Calculated properties

At the r²SCAN+rVV10 level, Ba3LuYS6 (R-3c) shows a size of the Lu NMR quadrupolar coupling C_Q of 502 MHz, a Lu NQR frequency ν_NQR (highest line) of 108 MHz, an yttrium electric field gradient (V_zz) of -8.38 ×10²¹ V/m², an Y quadrupolar asymmetry parameter η_Q of 0.00, a sulfur electric field gradient (V_zz) of -1.39 ×10²¹ V/m² and a S quadrupolar asymmetry parameter η_Q of 0.89.
At the r²SCAN+rVV10 level, Rb7AuO2I2 (Imm2) shows a size of the I NMR quadrupolar coupling C_Q of 63.4 MHz and an I NQR frequency ν_NQR (highest line) of 17.4 MHz.
At the DFT-r2SCAN level, LiGe2N3 (Cmc2_1) shows a size of the Ge NMR quadrupolar coupling C_Q of 39.0 MHz and a Ge NQR frequency ν_NQR (highest line) of 6.50 MHz.
At the r²SCAN+rVV10 level, Tl3LaSb2Se6 (C2/m) shows a size of the Sb NMR quadrupolar coupling C_Q of 27.1 MHz and a Sb NQR frequency ν_NQR (highest line) of 7.96 MHz.